Compound & Symmetry & Method & Remark & Result \\
\hline
ScNiZn & Pnma & r2SCAN & - & spectral width of the hyperbolic regime 0.00 eV; mean imaginary dielectric constant ε₂ due to interband transitions at wavelengths of 800 to 2500 nm 46 \\
Tl₆Si₂O₇ & P3̄ & HSE06 & - & theoretical smallest direct band-gap energy Eg,dir 2.18 eV; theoretical band gap with SOC 2.06 eV; theoretical lowest direct bandgap including spin-orbit interaction 2.09 eV \\
Zr₄Cu₃As₈ & P4̄m2 & r2SCAN & - & mean net atomic charge of Zr from Bader analysis 1.70 e; mean net atomic charge of Cu from Bader analysis 0.10 e; mean net atomic charge of As from Bader analysis -0.88 e \\
Y₃GeS₂ & P3̄m1 & r2SCAN & - & mean net atomic charge of Y from Bader analysis 1.76 e; mean net atomic charge of Ge from Bader analysis -2.06 e; mean net atomic charge of S from Bader analysis -1.61 e \\
TaFe₄Al₃ & P4/mmm & r2SCAN & metallic, and in good metals electrons carry most of the heat & K/μ 1.42; speed of sound (longitudinal) 6.14 km/s; vt 3.70 km/s; average sound velocity 4.09 km/s; T_Debye 520 K; amorphous limit of the lattice thermal conductivity 1.4 W m⁻¹ K⁻¹ \\
ScCoCuSi₂ & I4̄m2 & r2SCAN & - & magnetic moment 0.3 μB/atom \\
Cs₈AuCl₃ & C2/m & r2SCAN+rVV10 & - & ΔEf -1.2 eV/atom \\
LaCu₂Al₂ & I4/mmm & r2SCAN & - & shear modulus G 41.4 GPa; E-modulus 108 GPa; Poisson's ratio (μ) 0.30; crystallographic density Dx 5.70 g/cm^3; bulk modulus (K) 89.8 GPa; A^U 0.85 \\
GaAl & I4₁/amd & r2SCAN & - & DOS at the Fermi level 0.37 per eV per atom \\
LaY₂Pd₄Ga₂ & C2/m & r2SCAN & - & average QTAIM atomic volume of La 22.4 Å^3; average QTAIM atomic volume of Y 16.5 Å^3; average QTAIM atomic volume of Pd 23.3 Å^3; average QTAIM atomic volume of Ga 19.4 Å^3 \\
BaPb & Cmcm & r2SCAN & - & electronic density of states N(EF) with SO coupling 0.30 per eV per atom \\
C6H16Br4N2Pb & P21/c & r2SCAN+rVV10 & - & 6p orbital population per Pb atom (occupied states) 1.2; occupied Pb 6p band center relative to the valence band maximum -2.76 eV; 2p orbital population per C atom (occupied states) 3.0; occupied C 2p band center relative to the valence band maximum -4.96 eV; 4p orbital population per Br atom (occupied states) 5.5; occupied Br 4p band center relative to the valence band maximum -1.71 eV \\